Within HISS, substitutional phosphorus on the aluminum site in wurtzite AlN (total magnetization (μB): 1 for q = +1, 0 for q = 0, metastable minimum for q = +1) (remark: one charge is never the lowest (negative U); this method missed its lab check) is found to have a donor level (1+/0) above E_v of 3.64 eV and a donor ionization energy (1+/0) of 2.98 eV. Substitutional vanadium on the carbon site in 4H-SiC (lattice site of multiplicity 2 and Wyckoff letter a, bonded to 4 Si, bond lengths averaging 1.89 Å) was studied in DD-RSH-CAM (remark: less sure for a partly filled d or f shell; this method missed its lab check), where its triple donor level (3+/2+) above E_v equals 0.68 eV, its triple donor level (3+/2+) below E_c equals 2.66 eV, its double donor level (2+/1+) above E_v equals 1.38 eV, its double donor level (2+/1+) below E_c equals 1.96 eV, its donor level (1+/0) above E_v equals 1.97 eV and its donor ionization energy (1+/0) equals 1.36 eV. Within DD-r2SCAN, a silicon–vacancy defect pair (Si_Hf–V_O) in monoclinic HfO₂ [#14] (O site, CN = 3 (Hf), d_avg = 2.08 Å, M = 1 μB (q = -1), 0 μB (q = -2)) is found to have a double acceptor level (1−/2−) above E_v of 5.82 eV and a double acceptor level (1−/2−) below E_c of 0.76 eV.